First-principles data

The point defect S_C (site 2 of 5) in 15R-SiC (1 in 35) was studied in PBEsol, where its ΔE_sub equals 3.22 eV. The point defect Rh_Al in chalcopyrite AlAgTe2 (1 in 8) was studied in SevenNet-l3i5 (machine-learned potential), where its ΔE_sub equals 1.73 eV. Within AM05, the point defect Ge_B (site 2 of 2) in SrB4O7 in Pmn21, #31 (1 in 16) (remark: doubtful: it includes the strain energy of another functional's geometry) is found to have a ΔE_sub of 5.65 eV. The point defect Ti_Zr (16-fold site) in Al2CuZr in C2/m, #12 (1 in 9) was studied in HSE06, where its ΔE_sub equals 0.69 eV. The point defect Hf_Ta in Ta2Si in I4/mcm, #140 (1 in 16) was studied in PBEsol, where its ΔE_sub equals -0.24 eV. Within r²SCAN, the point defect Pb_Ag in Ga9Ag2Mg3 in C2/m, #12 (1 in 4) is found to have a ΔE_sub of 1.46 eV. The point defect Au_Pt in Cu3Ag2Pt in Cm, #8 (1 in 9) was studied in r2SCAN+SOC (remark: doubtful: it includes the strain energy of another functional's geometry), where its ΔE_sub equals 0.39 eV. Within vdW-DF3-opt2, the point defect Cl_Se in stannite SnCdAg2Se4 (1 in 20) (remark: doubtful: it includes the strain energy of another functional's geometry) is found to have a ΔE_sub of -0.47 eV. The point defect Li_Sb (site 2 of 3) in SbTe in P-3m1, #164 (1 in 24) was studied in HSE06+D3(BJ) (remark: doubtful: it includes the strain energy of another functional's geometry), where its ΔE_sub equals -1.71 eV. Within AM05, the point defect Sn_Ga in GaCoRuGe in F-43m, #216 (1 in 8) (remark: doubtful: it includes the strain energy of another functional's geometry) is found to have a ΔE_sub of 1.36 eV. Within PBEsol, the point defect Zr_Ta in Ru5Nb2Ta in Pbam, #55 (1 in 4) is found to have a ΔE_sub of 0.18 eV. Cl substituting for Se in MgCd3SeTe3 in Amm2 (1 in 4) was studied in r2SCAN+D3(BJ) (remark: doubtful), where its ΔE_sub equals 0.67 eV. Vanadium incorporated on the Bi sublattice (site 1 of 3) in nevskite (BiSe) (1 in 18) was studied in r2SCAN+D3(BJ), where its ΔE_sub equals -0.68 eV. The point defect Hf_Gd in L21 InPd2Gd (1 in 8) was studied in r²SCAN, where its ΔE_sub equals 0.14 eV. The point defect Hg_Zn in ordered Cd0.5Zn0.5S0.75Se0.25 in Amm2, #38 (1 in 8) was studied in SG4 (remark: doubtful: it includes the strain energy of another functional's geometry), where its ΔE_sub equals 1.14 eV. The point defect Pd_Si in Si2CN4 in Pc, #7 (1 in 8) was studied in WC (remark: doubtful: it includes the strain energy of another functional's geometry), where its ΔE_sub equals 7.07 eV. Within HSE06, the point defect Ba_La in Au3LaAs2 in P-1, #2 (1 in 4) (remark: doubtful: it includes the strain energy of another functional's geometry) is found to have a ΔE_sub of 0.84 eV. Within WC, W substituting for Mo in VMo2CrN4 in P-6m2 (1 in 8) (remark: doubtful: it includes the strain energy of another functional's geometry) is found to have a ΔE_sub of 0.41 eV. Within PBEsol, Sc substituting for Nb in Y2NbIr3 in P63/mmc (1 in 6) is found to have a ΔE_sub of -0.44 eV. The point defect Zr_Sc (site 2 of 5) in Al3FeSc12 in P4/mmm, #123 (1 in 24) was studied in LDA (remark: doubtful: it includes the strain energy of another functional's geometry), where its ΔE_sub equals -0.07 eV. Within PET-OMat-S (machine-learned potential), the point defect S_As (site 4 of 4) in Al2Ga5As4Sb3 in Cm, #8 (1 in 12) is found to have a ΔE_sub of 0.01 eV. Ag substituting for Hg (site 2 of 4) in Hg8STe7 in Fmm2 (1 in 16) was studied in MACE-MPA-0 (machine-learned potential), where its ΔE_sub equals 0.09 eV. Within r²SCAN, the point defect Re_Ca in cubic pyrochlore Ta2Ca2O7 (1 in 8) is found to have a ΔE_sub of 8.39 eV. The point defect Mn_Si in beta-Y2Si2O7 in C2/m, #12 (1 in 6) was studied in PBEsol, where its ΔE_sub equals 5.13 eV. The point defect As_Te (next to 1 Pt and 2 V) in a sheet of V2PtTe6 (1 in 18) was studied in r²SCAN, where its ΔE_sub equals 0.69 eV. The point defect Sn_Ga (next to 1 In and 3 Se) in ordered In0.5Ga0.5Se in P-6m2, #187 (1 in 12) was studied in SevenNet-l3i5+D3(BJ) (machine-learned potential), where its ΔE_sub equals 0.36 eV. P substituting for Bi in Hf3Zr3ZnBi2 in P31m (1 in 12) was studied in HSE06, where its ΔE_sub equals -1.41 eV. Within rSCAN, the point defect Bi_Se (site 2 of 3) in CuLa3SiSe7 in P63, #173 (1 in 14) (remark: doubtful: it includes the strain energy of another functional's geometry) is found to have a ΔE_sub of 3.54 eV. Within MACE-MPA-0 (machine-learned potential), Bi substituting for Mo (site 4 of 4) in Mo2S3Te in Pmm2 (1 in 8) (remark: doubtful: it includes the strain energy of another functional's geometry) is found to have a ΔE_sub of 5.25 eV. The point defect Ir_Co in CoNbTa in Fmmm, #69 (1 in 12) was studied in PBEsol, where its ΔE_sub equals -0.44 eV. The point defect Hg_Al (next to 1 In and 3 Se) in ordered In0.25Ga0.5Al0.25Se in P3m1, #156 (1 in 6) was studied in LDA (remark: doubtful: it includes the strain energy of another functional's geometry), where its ΔE_sub equals 1.27 eV. Within SevenNet-0 (machine-learned potential), the point defect N_O in tetragonal CuSrO2 (1 in 16) is found to have a ΔE_sub of 3.94 eV.